DFT results

With r2SCAN on r2SCAN+rVV10 geometries, we obtain for a surface O atom (bonded to H and Si, and to Hf of the adsorbate; donating an H bond to O; 1.3 Å below the adsorbate-free surface's top heavy atom; one of 2 alike) beside intact adsorbed HfCl4 on non-crystalline SiO2 carrying 4.1 OH per nm² of surface (adsorption density 0.69 nm⁻²) (remark: one small patch, and a learned potential made the glass; the surface is metastable, as it has a lower form) a Bader charge of O (ground state) of -1.49 e, a Bader charge of O (with the core hole, counting its charge) of -0.91 e and a range of the initial-state O 1s shifts over the like atoms (highest less lowest) of 0.08 eV.